* a free-standing (100) film of 6 cation layers cut from monoclinic (P21/c) ZrO2, at +1.5% biaxial strain, bare: PBEsol on r²SCAN+rVV10 geometries (remark: not checked against measurements) E_surf (mean of both faces, relative to the equally strained crystal) 1.55 J/m², E_rel (ref. bulk m-phase, P21/c, at zero strain) 480.6 meV per cation, E_bulk(parent crystal, same strain) − E_bulk(monoclinic P21/c, unstrained) 22.0 meV per cation, absolute vacuum-level difference between the two surfaces 0.00 eV
* a free-standing (-111) film of 2 cation layers cut from monoclinic (P21/c) Hf0.5Zr0.5O2, Hf and Zr in alternate planes, with 4 H2O taken up on each face per 44 Å² cell: one-shot HSE06 on r²SCAN+rVV10 orbitals and geometries (remark: the same calculation in r2SCAN+rVV10 missed its lab check) E_surf (mean of both faces, relative to the crystal and free H2O at 0 K) -0.30 J/m², [E(slab + n H2O) − E(bare slab) − n E(H2O)]/n -0.926 eV
* freestanding (010)-oriented nonpolar Pbcn HfO2 thin film with a thickness of 5 cation layers, clean slab, indexed to a 4.9 × 5.7 × 5.2 Å bulk cell: PBEsol on r²SCAN+rVV10 geometries (remark: not checked against measurements) E_surf (mean of both faces) 1.42 J/m², relative energy with the bulk monoclinic (P21/c) phase set to zero 585.7 meV per cation, parent bulk phase energy with the monoclinic (P21/c) bulk set to zero 133.1 meV per cation, absolute vacuum-level difference between the two surfaces 0.01 eV